Compound; Symmetry; Case; Theory; Remark; Result; observed
tetragonal NiMn; No. 123; on the lattice of MnCu; LDA+SOC; -; magnetic moment 0.00 μB/atom; -
triclinic Au2HPS4; No. 1; +3% biaxial strain in the (001) plane; DFT-HSE06; -; theoretical bandgap energy 3.17 eV; -
Hf2RhCu; P4/mmm; -; HISS; -; "DOS near EF (about ±0.2 eV) 0.691 states/eV per atom; Fermi velocity averaged over the Fermi surface 4.174 10⁵ m/s"; -
orthorhombic TiZrMgO5; No. 36; at 8 GPa; PBEsol+DMFT; -; theoretical bandgap energy 4.63 eV; -
monoclinic ZrHfSc2N2O4; No. 5; -; MACE-MPA-0+D3(BJ) (machine-learned potential); -; V/N 12.4 Å3/atom; -
orthorhombic Sn2WNb3; No. 38; -; DFT-PBEsol; without LO-TO splitting; maximum zone-center phonon frequency (no LO-TO splitting) 226 cm-1; -
rhombohedral BiInTe2; No. 160; -; DFT-r2SCAN; -; V/N 35.6 Å3/atom; -
hexagonal V2Se3Te; No. 187; on the lattice of Mo2Se3Te; r²SCAN+D3(BJ); -; magnetic moment 0.34 μB/atom; -
tetragonal AlCu2Ni2; No. 139; +2% biaxial strain in the (001) plane, other dimensions held; DFT-HSE06; doubtful: it relaxed to a cell whose proportions differ from the given one's by over 8%; "DOS near EF (about ±0.2 eV) 0.242 states/eV per atom; ΔE vs. the undeformed cell 8.831 meV/atom; mean biaxial stress (tension positive) 5.780 GPa"; -
tetragonal Cu2BeSiSe4; No. 121; -; DFT-PBEsol; -; "softest optical mode frequency at q = 0 (negative if unstable) 80.24 cm-1; isotropic average of the lattice thermal conductivity tensor at 300 K 9.355 W/(m·K); phonon thermal conductivity perpendicular to the c-axis at 300 K 10.06 W/(m·K); c-axis lattice thermal conductivity at 300 K 7.942 W/(m·K); average lattice thermal conductivity of the isotopically pure crystal at 300 K 9.599 W/(m·K)"; -
monoclinic Li3Tl2I5; No. 12; -; DFT-PBEsol; -; bulk modulus B0 17 GPa; -
NiAs-type NbS; -; +1.5% biaxial strain in the (10-10) plane; DFT-PBEsol; -; "DOS near EF (about ±0.2 eV) 0.668 states/eV per atom; Fermi velocity averaged over the Fermi surface 5.133 10⁵ m/s; ΔE vs. the undeformed cell 6.288 meV/atom; mean biaxial stress (tension positive) 4.520 GPa"; -
orthorhombic NaC; No. 71; -; DFT (LDA); -; theoretical bandgap energy 3.36 eV; -
BaPd2Al; Pmmn; -; DFT-PBEsol; doubtful; DOS near EF (about ±0.2 eV) 0.418 states/eV per atom; -
rhombohedral In4As3Sb; No. 160; -1.5% biaxial strain in the (0001) plane; DFT-r2SCAN; -; V/N 29.5 Å3/atom; -
monoclinic PbAgBr3; No. 6; +2.4% biaxial strain in the (001) plane; sX-LDA; -; theoretical bandgap energy 3.33 eV; -
tetragonal SnPbIn2Rb2; No. 99; +1.8% shear strain between [001] and [110]; MACE-MPA-0 (machine-learned potential); -; softest optical mode frequency at q = 0 (negative if unstable) 41.39 cm-1; -
hexagonal Sc2SbTe; No. 187; -; DFT-PBEsol; -; "elastic tensor component C13 54.43 GPa; elastic tensor component C33 121.5 GPa; elastic tensor component C44 65.75 GPa; ħω_p (directional average) 3.289 eV; free-carrier plasma energy in the ab plane 3.094 eV; ωp ∥ c 3.647 eV"; -
orthorhombic NbTiO4; No. 65; -; DFT (LDA); -; DOS near EF (about ±0.2 eV) 0.582 states/eV per atom; -
AsGaO2S; P4mm; -; r²SCAN+rVV10; -; V/N 14.1 Å3/atom; -
zincblende AlSb; -; -2% uniaxial strain along [111]; revPBE0; -; theoretical Eg (direct) 2.835 eV; unstrained AlSb (zincblende, F-43m): smallest direct gap = 2.3 eV (295 K, critical point E0, electroreflectance)
rhombohedral AlGa4N2As3; No. 160; -; DFT-r2SCAN; -; softest optical mode frequency at q = 0 (negative if unstable) 49.83 cm-1; -
tetragonal Mg4KAs3; No. 123; -; DFT-PBEsol; -; bulk modulus B0 28 GPa; -
orthorhombic Al4P3As; No. 38; -; PET-OMat-S (machine-learned potential); -; bulk modulus B0 79 GPa; -